## hexagonal-diamond Ge, +0.8% biaxial strain in the (0001) plane
r2SCAN meta-GGA results
strain normal to the (0001) plane: -0.240 %

## Al2GaP3 (No. 156), -1.2% biaxial strain in the (0001) plane
r2SCAN meta-GGA results
strain normal to the (0001) plane: 0.601 %

## ordered AlP0.6As0.4 (No. 160), -1.2% biaxial strain in the (0001) plane
r2SCAN meta-GGA results
strain normal to the (0001) plane: 0.606 %

## AuCa2O2Br (No. 166), -4.5% biaxial strain in the (0001) plane
r2SCAN meta-GGA results
strain normal to the (0001) plane: 3.120 %